Computed values

| crystal | space group | system | method | result |
|---|---|---|---|---|
| Ca4MgIn3 | R-3m | - | r²SCAN+SOC | density of states within about 0.4 eV of the Fermi level 0.462 states/eV per atom |
| TiMn2Co6As6 | R-3 | - | BEEF-vdW | density of states within about 0.4 eV of the Fermi level 0.827 states/eV per atom; spin polarisation near the Fermi level -6.07 %; largest spin moment on one atom 3.611 μB |
| MgHfPd2 | Fm-3m | hafnium-site zirconium, 1 of 8 replaced | SG4 | density of states within about 0.4 eV of the Fermi level 0.601 states/eV per atom |
| YFeC | P42/mmc | - | TM | density of states within about 0.4 eV of the Fermi level 0.792 states/eV per atom; spin polarisation near the Fermi level -25.77 %; largest spin moment on one atom 1.229 μB |
| V2Pd3 | I4/mmm | - | r²SCAN+rVV10 | density of states within about 0.4 eV of the Fermi level 0.930 states/eV per atom |
| HfNb7C6Si2 | P3m1 | carbon-site phosphorus (site 2 of 6), P doping level: 4.17% | DFT-r2SCAN | density of states within about 0.4 eV of the Fermi level 0.388 states/eV per atom |
| Y3Pd4Ga4 | C2/m | - | DFT-HSE06 | density of states within about 0.4 eV of the Fermi level 0.441 states/eV per atom |
| CoPt3 | Pm-3m | V substituting for Co, 1 in 8 | WC | density of states within about 0.4 eV of the Fermi level 1.321 states/eV per atom; spin polarisation near the Fermi level -40.06 %; net spin moment of the cell 18.4 μB; largest spin moment on one atom 1.976 μB |